Calculations on the gas-phase silylation Ni(CH2CHCH2)Cp + Si2Cl6 → Ni(SiCl3)Cp + SiCl3CH2CHCH2 with PW6B95-D3(BJ)//ωB97X-D3(BJ) (remark: not checked against measurements; a ground state's spin is unsure) yield a ΔH_rxn at 298 K of 18.7 kJ/mol.

With PW6B95-D3(BJ)//ωB97X-D3(BJ), we obtain for the gas-phase protolysis ZrHCl3 + H2 → ZrH2Cl2 + HCl (remark: the same calculation in ωB97M-V missed its lab check on transition metals' reaction enthalpies) a ΔH_rxn at 298 K of 203.4 kJ/mol.

Calculations on the silylation channel of the gas-phase MoBr4 + SiHCl3 reaction leading to Mo(SiCl3)Br3 + HBr with r2SCAN-D4//ωB97X-D3(BJ) (remark: not checked against measurements) yield a ΔH_rxn at 298 K of 88.3 kJ/mol.

With PW6B95-D3(BJ)//ωB97X-D3(BJ), we obtain for the gas-phase protolysis SiCl(CH3)(OH)2 + H2O → SiCl(OH)3 + CH4 a ΔH_rxn at 298 K of -105.2 kJ/mol.